Calculations on a neutral La vacancy (VLa) in NiLaBN (space group No. 129) (32-atom cell, from the pure elements) with MACE-MPA-0 (machine-learned potential) yield a formation energy of 3.78 eV.
With DFT-r2SCAN, we obtain for S substituting for Se (SSe) (site 2 of 4) in W3NbSe8 (space group No. 187) (1 in 24) (remark: doubtful: it includes the strain energy of another functional's geometry) a substitution energy of -0.42 eV.
Calculations on Fe substituting for Co (next to 6 Si and 2 Zr) in Zr3Co2Ni2Si5 (space group Pmm2) (1 in 4) with DFT-r2SCAN yield a substitution energy of 0.67 eV.
With PW91, we obtain for ordered GaP0.2As0.4Sb0.4 (space group No. 160) (remark: doubtful: it includes the strain energy of another functional's geometry) a ΔE_f of -0.23 eV per atom.